crystal  symmetry  case  method  result
BaFeO3  Pm-3m  -1.5% biaxial strain in the (001) plane  BEEF-vdW  minimum optical phonon frequency ω_min at the Γ point (imaginary modes negative) -85.34 cm⁻¹
BaAuInGe2  I-4m2  -  PET-OMat-S (machine-learned potential)  minimum optical phonon frequency ω_min at the Γ point (imaginary modes negative) -29.96 cm⁻¹
Al₆P₅As  C222  -  PET-MAD-S 1.6 (machine-learned potential)  minimum optical phonon frequency ω_min at the Γ point (imaginary modes negative) 118.2 cm⁻¹; average κ_L at 300 K 51.38 W/(m·K); directionally averaged lattice thermal conductivity at 300 K without isotope scattering 51.38 W/(m·K)
Hf₂CN₄  P3̄m1  -  r²SCAN  minimum optical phonon frequency ω_min at the Γ point (imaginary modes negative) 116.2 cm⁻¹
GaAlPSb  I2₁2₁2₁  -  LDA  minimum optical phonon frequency ω_min at the Γ point (imaginary modes negative) 79.42 cm⁻¹
Cd₂STe  R3̄m  2 GPa  r²SCAN+rVV10  minimum optical phonon frequency ω_min at the Γ point (imaginary modes negative) 69.29 cm⁻¹
Ca₂InGaN₂  P4mm  -  PET-OMat-S (machine-learned potential)  minimum optical phonon frequency ω_min at the Γ point (imaginary modes negative) 105.0 cm⁻¹
LaWN₂  P4/mmm  -  vdW-DF-C09  minimum optical phonon frequency ω_min at the Γ point (imaginary modes negative) 149.1 cm⁻¹
RaCd₂Sb₂  P3̄m1  2 GPa  HSE06  minimum optical phonon frequency ω_min at the Γ point (imaginary modes negative) 43.00 cm⁻¹
CsIn₄Br₅  I4/m  -  r²SCAN  minimum optical phonon frequency ω_min at the Γ point (imaginary modes negative) -28.46 cm⁻¹; average ε_∞ 4.527; orientationally averaged refractive index in the long-wavelength limit 2.128
MoWSe4  P-6m2  -  r²SCAN+D3(BJ)  minimum optical phonon frequency ω_min at the Γ point (imaginary modes negative) 24.21 cm⁻¹
Ca2SnGeTe4  P2/m  -  LDA  minimum optical phonon frequency ω_min at the Γ point (imaginary modes negative) 46.09 cm⁻¹